First-principles data

Crystal	Functional	Remark	Log10 of the forward rate constant in s⁻¹ (200 °C)	Log10 of the forward rate constant in s⁻¹ (300 °C)	Log10 of the forward rate constant in s⁻¹ (400 °C)	Log10 of the backward rate constant in s⁻¹ (300 °C, per site at unit coverages)
decomposition of chemisorbed or physisorbed Ti(NH2)Cl4 to surface-bound Ti(NH2)Cl3 and Cl on N/Ti-terminated TiN(100)	harmonic transition-state theory on r2SCAN+rVV10//rev-vdW-DF2	the same calculation in rev-vdW-DF2 missed its lab check on barriers	4.8	6.2	7.2	-0.9